Calculated properties

Task: estimate the PBE result for the cobalt zirconium silicide Co2ZrSi2 in #139 (+2% biaxial strain in the (001) plane).
Answer: atomic volume 13.9 Å^3/atom

Task: estimate the PBEsol result for GeCoSi in #216.
Answer: ΘD (elastic) 397.0 K